Computed values

Within BEEF-vdW on rescaled rev-vdW-DF2 geometries, substitutional Sn at a lattice site 2.3 Å below the stepped Mo(321) surface (remark: the same calculation in rev-vdW-DF2 missed its lab check on pure metals) is found to have a substitution energy (Sn taken from solid α-Sn, Mo returned to solid Mo) of 0.95 eV and a segregation energy (from the like site 4.0 Å deep, negative if this site is favored) of 0.20 eV. Within r²SCAN+rVV10 on rescaled rev-vdW-DF2 geometries, the Si/Ti-terminated (131) surface of C54-type TiSi$_{2}$ containing one C-on-Ti point defect 4.6 Å deep (lattice constants ordered a < b < c, carbon displaced from the site upon relaxation) (remark: the same calculation in rev-vdW-DF2 missed its lab check on pure metals) is found to have a substitution energy (C taken from gaseous CH4 minus 2 H2, Ti returned to solid Ti) of 6.65 eV. one magnesium atom incorporated on the molybdenum sublattice of tetragonal MoSi$_{2}$ at 5.0 Å below the silicon-terminated (112) face was studied in BEEF-vdW on rescaled rev-vdW-DF2 geometries (remark: the same calculation in rev-vdW-DF2 missed its lab check on pure metals), where its substitution energy (Mg taken from solid Mg, Mo returned to solid Mo) equals 3.02 eV. Cu in place of one Si atom in the top plane of the Ni/Si-terminated NiSi(111) surface (axes b < a < c) was studied in RPBE on rescaled rev-vdW-DF2 geometries (remark: the same calculation in rev-vdW-DF2 missed its lab check on pure metals), where its substitution energy (Cu taken from solid Cu, Si returned to solid Si) equals 0.73 eV and its segregation energy (from the like site 4.9 Å deep, negative if this site is favored) equals -0.40 eV. Rh(110) with one top-layer Rh atom replaced by Sn was studied in RPBE on rescaled rev-vdW-DF2 geometries (remark: the same calculation in rev-vdW-DF2 missed its lab check on pure metals), where its substitution energy (Sn taken from solid α-Sn, Rh returned to solid Rh) equals -2.06 eV. substitutional Sb at a site 4.6 Å below the Ru(10$\bar{1}$0) surface was studied in r²SCAN+rVV10 on rescaled rev-vdW-DF2 geometries (remark: the same calculation in rev-vdW-DF2 missed its lab check on pure metals), where its substitution energy (Sb taken from gaseous SbH3 minus 3/2 H2, Ru returned to solid Ru) equals -0.44 eV. substitutional I at a site 4.4 Å below the Ir(111) surface was studied in BEEF-vdW on rescaled rev-vdW-DF2 geometries (remark: the same calculation in rev-vdW-DF2 missed its lab check on pure metals), where its substitution energy (I taken from gaseous HI minus ½ H2, Ir returned to solid Ir) equals 4.39 eV.